GGA-PBEsol predicts that the (110) tetragonal intermetallic MnFe3Ni2 surface (P4mm) (film 4.0 angstroms in thickness) has an average DOS within approximately ±0.2 eV of the Fermi level of 1.096 states/eV per atom, a near-EF spin polarization of -68.40 % and a maximum site-projected spin moment of 3.498 μ_B. OFR2 predicts that the Re_Al defect (4-fold site) in theta-alumina (substituted fraction x = 1/12) has a M_tot per cell of 2 μ_B and a maximum site-projected spin moment of 1.676 μ_B. BEEF-vdW predicts that Ni7Zn (Fm-3m) has an average DOS within approximately ±0.4 eV of the Fermi level of 1.309 states/eV per atom, a near-EF spin polarization of -53.07 % and a maximum site-projected spin moment of 0.542 μ_B. r2SCAN+rVV10 predicts that the Ni_Cu defect in orthorhombic Cu2SiS3 (Cmc2_1) (substituted fraction x = 1/12) has a M_tot per cell of 1 μ_B and a maximum site-projected spin moment of 0.891 μ_B.